First-principles data

Task: estimate the r²SCAN+U result for Eu1 Fe1 O6 Te1 in P3̄1c, trigonal.
Answer: hull distance 0.0 meV per atom, density 6.16 g/cm3 and formation energy E_f calculated with spin–orbit coupling (SOC) -1.999 eV per atom

Q: What does r²SCAN give for Ag2AuAsS4 in I-4?
A: The hole eff. mass (ab plane) is 0.81 mₑ and the hole effective mass along [001] is 0.69 mₑ.

Task: estimate the r²SCAN+rVV10 result for Na3 Tb1 Te6 Tm2 in C2/m, monoclinic.
Answer: energy separation ΔE to the next valence band 0.00 eV

Task: estimate the r²SCAN result for Au1 N1 Zr3 in Cmcm, orthorhombic.
Answer: volume per atom 17.6 Å3/atom